1. Zn2PBr [I-42d]: HSE06 theoretical max. energy gap near EF 2.842 eV, theoretical HOMO-LUMO energy gap ΔEHL 2.842 eV
2. AuZnGe [F-43m], (110) facet, 4.3 Å thick film: optPBE-vdW work function Φ 4.7 eV